DFT results

transition-state theory with Eckart tunneling on PBE0-D3(BJ)//ωB97X-D3(BJ) gives the gas-phase reaction Rh(CH2CHCH2)(CO)2 + CH3OH → Rh(CH3O)(CO)2 + CH3CHCH2 (remark: the same calculation in ωB97M-V missed its lab check on rates) a log10(k∞/cm³ molecule⁻¹ s⁻¹) at 100 °C of -22.7, a log10(k∞/cm³ molecule⁻¹ s⁻¹) at 200 °C of -20.1, a log10(k∞/cm³ molecule⁻¹ s⁻¹) at 300 °C of -19.0 and a log10(k∞/cm³ molecule⁻¹ s⁻¹) at 400 °C of -18.3.
r2SCAN+rVV10 predicts that CH3 on a clean germanium (100) surface, p(2×2) reconstruction with asymmetric (buckled) dimers (non-dissociative adsorption, θ = 0.78 nm⁻²) has a surface distortion energy of 0.67 eV, an E(adsorbate in adsorbed geometry) − E(relaxed free adsorbate) of 0.32 eV, an adsorbate-surface interaction energy E_int at the adsorbed geometry of -3.43 eV, an adsorption energy contribution from nonlocal vdW correlation of -0.11 eV, an adsorption ΔZPE of 0.17 eV and a highest harmonic vibrational frequency of the adsorbate of 3132 cm^-1.